Within HSE06 on r²SCAN geometries, a Ga atom (bonded to 4 O; to 5 O without the defect; 2.45 Å from the defect) at an O vacancy holding one H (charge -1; as H on metal; the missing O was bonded to 2 In and 2 Ga; nearest metals Ga at 1.8 Å, In at 2.4 Å, Ga at 2.5 Å, In at 3.1 Å and In at 3.3 Å) in amorphous In-Ga-Zn oxide (In:Ga:Zn = 2:3:1) (remark: such values missed their lab check; a learned potential made the glass; it may ionize in a larger cell; metals trap two of the electrons, and in HSE06 such forms are almost never as stable as charge +1) is found to have a ⁷¹Ga quadrupole coupling constant (C_Q) of -10.9 MHz.
an extra N atom at an interstitial site in an amorphous ZrO2 stack between TiN(001) electrodes, O-enriched by 5.2 per nm² (0.9 Å from the terminating plane of the electrode at interface 1, density per area 8.6×10¹³ cm⁻²) was studied in PBEsol (remark: one site in one model; only its sign was checked against measurements), where its electron Schottky barrier shift (positive if the effective work function rises) equals -0.05 eV.
Within rev-vdW-DF2, an ordered monolayer of the carboxylic acid C8H8O2 (R-COOH → RCOO* + ½ H2, R = benzyl) on clean Pt(111) (4.28 molecules/nm², 2 per cell) (remark: this kind of calculation missed its lab check) is found to have a monolayer thickness (top atom of the uncoated surface to top atom of the molecules, excluding H) of 6.8 angstrom.
Within HSE06 on r²SCAN geometries, a Zn atom (neighbours O at 1.90, 1.93 and 1.94 Å; nearest metal In at 2.75 Å; 1.9 Å from the defect) at an O vacancy holding one H (charge 0; as H on metal; the missing O was bonded to 2 In and 2 Zn; nearest metals Zn at 1.9 Å, In at 2.0 Å, In at 2.0 Å, Zn at 2.3 Å and Zn at 3.1 Å) in a-InGaZnO (In:Ga:Zn = 5:1:6) (remark: not checked against measurements; a learned potential made the glass; it may ionize in a larger cell; the isotropic part lacks core polarization; this form is never the stable one in HSE06) is found to have an isotropic part of the ⁶⁷Zn hyperfine interaction of 142 MHz, a smallest-magnitude ⁶⁷Zn A-tensor principal component of 133 MHz, a ⁶⁷Zn HFC tensor principal value of intermediate magnitude of 134 MHz and a largest-magnitude principal component of the zinc-67 hyperfine interaction of 160 MHz.
Within DD-r²SCAN, F on O's site next to Mg on Sc's site in cubic Sc2O3 (space group Ia-3) (in its lowest form at each charge) (remark: the pair may not be bound; not checked against measurements) is found to have a trace of the relaxation volume tensor for q = -2, EF at the VBM of 4.2 Å^3, a relaxation volume ΔV_rel of the -2 charge state, Fermi energy at the conduction band edge of 1.6 Å^3, a (dE_f/dε_∥)_min over orientations, (001) biaxial strain, tension positive, q = -2, EF = E_VBM of -58 meV/%, a (dE_f/dε_∥)_max over orientations, (001) biaxial strain, tension positive, q = -2, EF = E_VBM of -51 meV/%, a minimum ∂E_form/∂ε over orientations, uniaxial tension along [110] with lateral relaxation, charge state -2, Fermi level at Ev of -38 meV/% and a strain coefficient of the formation energy (tension positive) for uniaxial loading along [110] with free lateral relaxation, most positive over orientations, charge -2, Fermi level at EV of -7 meV/%.
A C atom (in C2H3O2; bonded to 2 O and C) of reacted acetic acid (split into C2H3O2 (on In) and H (on O)) on hydroxylated bixbyite In2O3(111), with 3.4 bridging OH per nm² (coverage 0.56 per nm²) was studied in HSE06 ΔSCF on r²SCAN+rVV10 geometries (remark: not checked against measurements; other products may be lower; less sure, as electrons probably drifted into a level that the hole pulls down), where its ΔEB(C 1s) relative to C coordinated by 2 O and one C in AcOH gas equals -2.13 eV.
A surface Ta atom (bonded to 10 Ta, and to F of the adsorbate; level with the adsorbate-free surface's top heavy atom; one of 5 alike) beside reacted ClF3 (split into Cl (on Ta) and 3 × F (on Ta)) on clean Ta(110) (0.81 nm⁻² coverage) was studied in PBEsol ΔSCF on r²SCAN+rVV10 geometries (remark: its lab check passed, but had no case like this; other products may be lower), where its Ta 4f7/2 binding energy (referenced to the Fermi level, calibrated to one measured line) equals 22.12 eV and its binding energy offset of the tantalum 4f7/2 photoemission peak from the substrate's own peak equals 0.55 eV.
Within PW6B95-D3(BJ)//ωB97X-D3(BJ), the vapor-phase ligand metathesis of SiH2I2 with SiF4 giving SiHFI2 and SiHF3 (remark: not checked against measurements) is found to have an activation enthalpy ΔH‡ at 298 K for the singlet pathway from isolated reactants of 163.0 kJ/mol.
Within LAK on r²SCAN geometries, an In atom (neighbours O at 2.03, 2.06, 2.18, 2.19 and 2.58 Å; nearest metal In at 3.18 Å; 2.13 Å from the defect) at an O vacancy with one H 3.6 Å away (charge 0; as H on metal; the missing O was bonded to 1 In, 1 Ga and 1 Zn; the metals nearest to the vacant site are In at 1.9 Å, In at 2.0 Å, In at 2.1 Å, In at 3.3 Å and In at 3.8 Å) in amorphous In-Ga-Zn oxide (In:Ga:Zn = 2:1:2) (remark: not checked against measurements; a learned potential made the glass; the isotropic part lacks core polarization; this form is never the stable one in HSE06) is found to have an isotropic hyperfine constant A_iso of ¹¹⁵In of 141 MHz, a ¹¹⁵In A-tensor principal value (smallest by absolute value) of 130 MHz, an A_mid(¹¹⁵In) (hyperfine principal value of intermediate magnitude) of 133 MHz and a largest-magnitude principal value of the ¹¹⁵In hyperfine tensor of 162 MHz.
Co (space group P63/mmc) (in uniaxial strain normal to (10-10), lateral lattice held) was studied in RPBE (remark: past the first instability in PBEsol), where its tensile stress (true) at 15% extension equals 26.4 GPa, its tensile stress (true) at 18% extension equals 28.0 GPa, its tensile stress (true) at 21% extension equals 29.1 GPa, its tensile stress (true) at 24% extension equals 29.8 GPa, its tensile stress (true) at 27% extension equals 30.2 GPa and its tensile stress (true) at 30% extension equals 30.1 GPa.
Within G0W0@r²SCAN + r²SCAN relaxation energies, Rh_Al in Ga7AlAs8 (space group F-43m) (chemically ordered alloy) (remark: spin-orbit coupling matters here, and is left out; less sure for a partly filled d or f shell; a lower state may be missing; not converged with the cell's size; not checked against measurements) is found to have a (+/0) level relative to the valence band maximum of 0.62 eV.
TiO2:Zn,Sb (rutile, 1 Zn_Ti + 2 Sb_Ti in 16 f.u.) (lowest-energy configuration found, relaxed to zero stress, space group P1, parent rutile axes with a ≤ b) was studied in PBEsol (remark: the same calculation in PBEsol on the r2SCAN+rVV10 structure missed its lab check; the rutile cell can't hold a distortion that may lower it), where its ion-clamped dielectric constant in the a direction equals 6.49, its ε∞ (E ∥ b) equals 6.46 and its high-frequency dielectric constant along c equals 7.73.
Within PBEsol on HSE06 geometries, a Lu_Hf-Nb_Hf pair in monoclinic hafnium oxide (space group P21/c) (charge +1, spin 1/2, about C1 symmetry, nucleus: Nb with 7 O at 1.89 to 2.25 Å, part of the defect, 3.7 Å from the atom with the most spin) is found to have a Voronoi spin population of the atom of -0.003 electrons.
Within PBEsol on rescaled r²SCAN geometries, cleavage on the (110) plane of BAs (space group F-43m) (cut between atomic planes 1.69 Å apart, with B and As outermost on both sides) (remark: not checked against measurements) is found to have a relaxed cleavage energy (sum over both faces, 1×1 cell) of 3.37 J/m^2, an unrelaxed work of separation (both surfaces combined) of 5.00 J/m^2 and a critical stress σc for rigid cleavage, estimated at the r²SCAN peak-stress opening of 36.5 GPa.
The band of the torsion of OH bonded to Mo (mixed with the bend of OH bonded to two Al; antisymmetric Al-O stretch of OH bonded to two Al; one mode per cell) at the reacting site after the step O-MoF5* + H2O → O-MoF4(OH)* + HF (earlier: MoF6 binds at O-H and loses F as HF) on α-Al2O3(0001) (hydroxylated, bridging OH: 15.3 nm⁻²) (supercell cross-section 1.4 nm²) was studied in r²SCAN+rVV10 (remark: not checked against measurements; the product may have lower forms; less sure, as it couples to atoms that were held), where its IIR per cell (E ⊥ surface) equals 4.3 km/mol.
Within HSE06, Tc_Si in zinc-blende SiGe (atomically ordered alloy, global-minimum geometry for each charge state q) (remark: a charge isn't stable at this strain; not checked against measurements) is found to have a charge transition level ε(+1/0) relative to the VBM at -2% biaxial strain in the (001) plane, most favorable defect orientation of -0.110 eV, a charge transition level ε(+1/0) relative to the VBM at +2% biaxial strain in the (001) plane, most favorable defect orientation of -0.115 eV and a thermodynamic transition level (+1/0) relative to the valence band maximum, uniaxial stress along [110] giving -1% strain, energetically preferred orientation of -0.044 eV.
Within HSE06, Sc_Hf in HZO (HfZrO4) (space group Pc) (polar orthorhombic phase, Hf and Zr in alternate (001) planes, charge 0, spin 1/2, about C1 symmetry, nucleus: O with 2 Zr at 2.04 to 2.14 Å and 1 Hf at 2.15 Å, 2.77 Å from the atom with the most spin) (remark: a lower, rearranged state exists) is found to have an isotropic hyperfine parameter a for ¹⁷O of -5.07 MHz, a ¹⁷O anisotropic HFCC A_aniso (A∥ = A_iso + 2A_aniso) of -4.36 MHz, an oxygen-17 quadrupole coupling constant (QCC) of 2.21 MHz, a ηQ of 0.75, a Voronoi spin population of the atom of 0.023 electrons and a net s-electron spin within the atom's projector augmented-wave sphere of 0.001 electrons.
Within HSE06 on r²SCAN+rVV10 geometries, the polar Pca2₁ phase of HfO2 with 3.12 cat.% Sc and 3.12 cat.% V (stress-free, single Hf30ScVO64 special quasirandom structure, collective polarization reversal through the Pbcm intermediate with oxygen crossing the cation planes) (remark: not checked against measurements) is found to have a ferroelectric switching barrier of 191.4 meV per formula unit.
Re_Ga in hexagonal gallium nitride (q = +2, S = 2/2, n_def = 1×10²⁰ cm⁻³, without phonon–carrier scattering, orientational average) was studied in PBEsol (partly with r²SCAN force constants) + T-matrix and Boltzmann transport (remark: the same calculation in r2SCAN missed its lab check on dopants that give free carriers; leaves out scattering by the defect's spin or reorientation; from a small supercell, whose images affect the defect strongly), where its κ_lat at 300 K with the defects modeled as pure mass disorder equals 109 W/m-K.
gaseous MnO3 (name: manganese trioxide) was studied in binary-encounter-Bethe (BEB) theory on G0W0 levels//ωB97X-D3(BJ) (remark: not checked against measurements), where its maximum total electron-impact ionization cross section equals 7.59 Å² and its electron energy at the peak of the ionisation cross section equals 105 eV.
(210) cleavage of cobalt disilicide (CoSi2) (space group Fm-3m) (fluorite, interlayer spacing at the cut 0.59 Å, complementary Co and Si terminations) was studied in r2SCAN, where its bonds cut per unit area of the cleavage plane equals 44.4 per nm² and its constrained (uniaxial-strain) modulus M normal to the plane equals 301 GPa.
An O atom (bonded to 4 Zn at 1.93 to 2.04 Å) in amorphous Ga-Zn oxide (Ga:Zn = 1:5) (defect-free, quenched sample 5) was studied in r²SCAN with semicore states (remark: such values missed their lab check; a learned potential made the glass), where its ¹⁷O quadrupolar coupling constant C_Q equals 1.71 MHz.
Within r2SCAN, a Ga atom (neighbours O at 1.78, 1.79 and 1.83 Å; H at 1.70 Å; nearest metal Ga at 2.90 Å; 1.7 Å from the defect) at an O vacancy holding one H (charge +1; as H on metal; the missing O was bonded to 2 Ga and 1 Zn; nearest metals Ga at 2.0 Å, Ga at 2.0 Å, Zn at 2.6 Å, Ga at 3.1 Å and Ga at 3.3 Å) in amorphous ternary oxide containing gallium and zinc in a mole ratio of 5 to 1 (remark: not checked against measurements; a learned potential made the glass; without the cell's charged background, about 0.2 eV higher per unit of positive charge; with the core hole its sign may differ) is found to have an initial-state Ga 1s core-level shift (CLS) from the mean Ga binding energy in the defect-free film of 0.36 eV and a ΔEB(Ga 1s, initial state) with respect to the same site in the defect-free cell of 0.70 eV.
Al(C2H5)2F(ads) → Al(C2H5)F(ads) + C2H5(ads) on Ni2Al3(10-11) with Al termination was studied in r²SCAN+rVV10//rev-vdW-DF2 (remark: the same calculation in rev-vdW-DF2 missed its lab check), where its Ea from the adsorbed reactant equals 0.23 eV and its transition-state energy referenced to the vapour-phase reactant equals -1.81 eV.
A Zn atom (neighbours O at 1.98, 1.99 and 2.08 Å; H at 1.62 Å; nearest metal Zn at 2.73 Å; 1.62 Å from the defect) at an O vacancy holding two H (charge 0; as two H on metals; the missing O was bonded to 2 In and 2 Zn; nearest metals Zn at 2.0 Å, In at 2.1 Å, Zn at 2.5 Å, In at 2.7 Å and In at 3.4 Å) in amorphous ternary oxide containing indium and zinc in a mole ratio of 1 to 1 was studied in HSE06 ΔSCF on r²SCAN geometries (remark: not checked against measurements; a learned potential made the glass; the structure isn't a minimum in HSE06), where its Zn 2p BE shift vs. mean Zn BE of the defect-free film equals 0.11 eV.
Within LAK on r²SCAN geometries, a Ga atom (bonded to 4 O at 1.83 to 1.91 Å) in a-InGaZnO (In:Ga:Zn = 3:1:1) (undefected host, quenched structure no. 5) (remark: such values missed their lab check; a learned potential made the glass) is found to have a ⁷¹Ga quadrupole coupling constant (C_Q) of -17.4 MHz.
The etch step (*Si)2(*SiH)SiH + H(g) → (*Si)(*SiH)SiH2 + *Si• (H• breaking the Si-Si back bond; biaxially strained by -2%) on (2×1) Si(100) with one hydrogen atom chemisorbed on each atom of the surface dimers (supercell cross-section 1.14 nm²) was studied in RPBE//r²SCAN+rVV10 (remark: not checked against measurements), where its reaction energy from separated reactants to product equals -0.86 eV.
Within HSE06, Ga_As near the Al2O3/In0.5Ga0.5As(110) interface (5.1 Å deep in In0.5Ga0.5As, measured from interface 1 (upper (110) face of In0.5Ga0.5As against Al2O3), 2 Ga + 2 In neighbours) (remark: one site in one model) is found to have a total spin magnetization in charge state +1 of 1 μB, a nearest-neighbor distance of the Ga atom, to Ga, charge state +1 of 2.462 angstrom, an intrinsic atomic orbital (IAO) partial charge of Ga in charge state +1 of -0.07 e and a largest atomic Hirshfeld spin population, on Ga, charge state +1 of 0.24 μB.
Within HSE06, the oxygen vacancy with an added chlorine atom near the interface of Al2O3 deposited on Al0.25Ga0.75N(0001) (amorphous Al2O3 on Al0.25Ga0.75N(0001) (Ga face), interface no. 1, 0.8 Å from the interface into the Al2O3) (remark: one site in one model; shallow levels aren't counted) is found to have a stable charge state q for EF anywhere in the Al0.25Ga0.75N band gap of 1 e.
the aqueous cleavage of the Si-O bond of SiF3-OSi(OH)F2 (a cluster model of SiO2) by HF2⁻ (3 further explicit waters, etchant at 1 mol/L, associative path) was studied in ωB97M-V/SMD//B3LYP-D4 (remark: this method missed its lab check; the change with temperature is unreliable), where its Gibbs energy of activation at 80 °C taken as the largest increase from the reactants or any preceding minimum on or off the reaction path equals 25.4 kJ/mol.
Br interstitial migration in tantalum nitride (TaN) (space group P-62m) (parallel to [001], the direction of highest diffusivity, in 1 bar HBr + 1 bar H2, treated as a dilute solid solution with no compound phases, at equilibrium Br replaces one N and pushes it off its site) was studied in PBEsol + harmonic transition-state theory on rescaled r²SCAN geometries and vibrations (remark: not checked against measurements; the small cell strains the interstitial, raising its energy; the small cell strains the saddle, raising its energy; one saddle of the network is mostly a move of host atoms, with an assumed prefactor; a lower path may have been missed), where its log10 P (permeability in atoms/m/s, T = 100 °C) equals -155.9, its log10 P (permeability in atoms/m/s, T = 400 °C) equals -78.8 and its log10 P (permeability in atoms/m/s, T = 800 °C) equals -43.1.
Within HSE06, an Al_Si-Li_i pair in α-quartz silica (space group P3221) (charge +1, spin 1/2, about C1 symmetry, nucleus: O with 1 Si at 1.61 Å, 1 Al at 1.73 Å and 1 Li at 1.96 Å, 2.76 Å from the atom with the most spin) (remark: HSE06, which gave the structure, may spread the hole too far) is found to have an isotropic hyperfine parameter a for ¹⁷O of -4.60 MHz, a ¹⁷O anisotropic HFCC A_aniso (A∥ = A_iso + 2A_aniso) of -12.4 MHz, an oxygen-17 quadrupole coupling constant (QCC) of -3.36 MHz, a ηQ of 0.74, a Voronoi spin population of the atom of 0.070 electrons and a net s-electron spin within the atom's projector augmented-wave sphere of 0.001 electrons.